noncentrosymmetric orthorhombic Pca2₁ polymorph of ZrO2, (001) film at +2% biaxial strain, uniform polarization reversal through the tetragonal structure / PBEsol (remark: not checked against measurements) / Psp (half the switching charge along c): 46.5 μC cm⁻²
binding of the CHN4⁻ anion to [Cu(H2O)6]²⁺ yielding [Cu(CHN4)(H2O)4]⁺ + 2 H2O in water, ligand, in any protonation state: tetrazolate / r2SCAN-D4/SMD//B3LYP-D4 with 12 explicit outer waters (remark: the same calculation in ωB97M-V/SMD missed its lab check; the method's mean absolute error on like measurements is 1.9 log units) / log stability constant (log₁₀ K) at 25 °C: 5.8
missing oxygen atom in amorphous In-Ga oxide with an In-to-Ga atomic ratio of 1:1, mean over samples / HSE06 (relaxed in HSE06) + transition-state theory with r2SCAN prefactors (remark: a learned potential made the glass; not checked against measurements) / activation energy for defect diffusion (charge +2, 100–400 °C): 1.37 eV
wurtzite Zn0.67Mg0.33O with Zr on 2.08% of the cation sites and compensating vacancies on 2.08% of the cation sites, stress-free, one quasi-random Zn30Mg16ZrO48 cell, single domain / PBEsol (remark: the same calculation in r2SCAN+rVV10 missed its lab check) / d33: 27.5 pm/V / d31: -10.9 pm/V / d15: -10.0 pm/V / d33,f (clamped film, along c): 12.36 pm/V
Si(111), with one H on each top Si atom, reaction Si-H* + ZrCl4 → Si-ZrCl3* + HCl (ligand exchange on a hydrogen-ended surface), 1.15 nm² cell / HSE06-D3(BJ)//r2SCAN+rVV10 (remark: its k-points omit Γ, so the gap may be too wide) / lowest unoccupied orbital energy of the slab on the vacuum scale after the step, once any gaseous product has left: -3.55 eV
EtI adsorbed on bare α-MoO3(010), coverage 0.77 per nm², intact / r2SCAN+rVV10 / surface distortion energy: 0.02 eV / deformation energy of the adsorbate: 0.00 eV / adsorbate-surface interaction energy E_int at the adsorbed geometry: -0.39 eV / non-local van der Waals contribution to the adsorption energy: -0.26 eV
Si-N bond breaking by acid hydrolysis (H3O⁺ in water, Si3N4 cluster model Si(NH2)(OH)2-NHSiH3), 3 further explicit waters, etchant at 1 mol/L, associative path / LC-ωPBE-D3(BJ)/SMD//B3LYP-D4 (remark: this method missed its lab check) / free energy of the pre-reaction complex with respect to the isolated reactants at 25 °C: -9.4 kJ/mol / G_rel of the 1st TS (forming Si–O bond, 25 °C, zero at separated reactants): 10.1 kJ/mol / ΔG(INT1, adduct) at 25 °C relative to separated reactants: -8.1 kJ/mol / relative free energy at 25 °C of the adduct formed as the second intermediate, with the sum of the isolated reactants set to zero: 6.0 kJ/mol / Gibbs free energy change at 25 °C from the isolated reactants to the third transition state (transfer of hydrogen): 2.8 kJ/mol / free energy of adduct intermediate IM3 with respect to the isolated reactants at 25 °C: -39.3 kJ/mol
electron-attachment-induced fragmentation of vapor-phase SnF3Br into SnF2Br⁻ and neutral F / CCSD(T)//ωB97X-D3(BJ) (remark: not checked against measurements) / thermodynamic threshold (T = 0 K): 0.55 eV
TaC/Al0.67Sc0.33N/TaC stack in short circuit ((0001)-oriented wurtzite film, C-terminated (111) electrodes), 8 cation planes thick, ordered alloy with zigzag chains of the rarer cation, rock-salt TaC strained to fit the film, abrupt single-domain model / r2SCAN+rVV10 (remark: the same calculation in HSE06 missed its lab check) / electron injection barrier at the electrode from which the polarization points away: 1.79 eV / EC − EF at the interface that the polarisation points towards: 2.21 eV / p-type SBH (polarization away from the interface): 1.59 eV / Φp (P pointing toward the interface): 1.17 eV
hydroxylated m-HfO2(-111) with terminal and bridging OH coverages of 2.3 and 2.3 nm⁻², surface Hf atom (bonded to 7 O; 1.5 Å below the adsorbate-free surface's top heavy atom) beside the adsorbed product of the step O-H* + SiMe3(NMe2) → O-SiMe3* + HNMe2, coverage 0.76 per nm² / PBEsol ΔSCF on r2SCAN+rVV10 geometries (remark: its lab check passed, but had no case like this; its calibration, in a metal, may not carry over; the product may have lower forms; less sure for a transition metal in a compound) / hafnium 4f7/2 ionisation energy referred to the adsorbate-free surface's vacuum level after calibration against a single measured line: 21.28 eV
a-HfO2/a-SiO2 MIM structure (TiN(001) electrodes, added O dose of 1.7 × 10¹⁴ atoms/cm²), La on Hf's site (2.9 Å into the amorphous HfO2 from the electrode's outer plane; nearest its centre are La at 0.0 Å, O at 2.2 Å and O at 2.3 Å) in a stack / PBEsol on r2SCAN geometries (remark: atoms' shifts narrowly missed their lab check; one small model of the interface; includes a wider rearrangement of the stack) / initial-state shift in the 4f binding energy of one hafnium atom caused by the defect centered 3.5 Å away: -0.21 eV / defect-induced ΔEB(Ti 2p) (initial state, averaged over 2 atoms 3.5 Å from the defect center): 0.10 eV / initial-state shift in the 2p binding energy of one titanium atom caused by the defect centered 3.6 Å away: 0.13 eV
reaction AlCpI* → Al(Cp)* + I* on Al-terminated θ-CuAl2(001) / rev-vdW-DF2 (remark: the saddle has no imaginary mode on a rigid slab) / Al–I distance in the transition state, breaking bond: 3.08 Å / zero-point energy correction to the forward activation energy: -0.06 eV
amorphous Si3N4 with 4.3×10¹⁴ cm⁻² NH2 and 4.3×10¹⁴ cm⁻² NH, reaction N-H* + Ti(NMe2)4 → N-Ti(NMe2)3* + HNMe2 (Ti(NMe2)4 = tetrakis(dimethylamido)titanium), 1.16 nm² cell / optB88-vdW//r2SCAN+rVV10 (remark: r2SCAN+rVV10 missed its lab check on barriers; its edge-sharing tetrahedra may be unusually reactive; one patch of a glass that a learned potential made; the slab has a lower form) / energy barrier with respect to the adsorbed state: 0.54 eV / energy of the transition state with respect to the separated reactants: -0.59 eV
Co(CH3)Cl* fragmentation step giving CoCl* + CH3* on a CoAl(110) slab with an Al/Co mixed termination / RPBE//rev-vdW-DF2 (remark: this method puts whole depositions too far uphill; the program warned about an electronic state) / reaction energy with each species adsorbed separately: -0.79 eV
HCOO* → HCO* + O* on Rh(211) / r2SCAN+rVV10//rev-vdW-DF2 (remark: the same calculation in rev-vdW-DF2 missed its lab check; the slab's lower magnetic state isn't used) / activation barrier relative to the adsorbed reactant: 1.51 eV
AlN (wurtzite), Zn content 8.33% and Si content 8.33% of cation sites, (0001) film at -1% biaxial strain, one quasi-random Al40Zn4Si4N48 cell, lowest unconstrained path found for polarization reversal in 48 formula units / LDA (remark: not checked against measurements) / transition-state energy for polarization switching, relative to the initial polar state: 95.2 meV per formula unit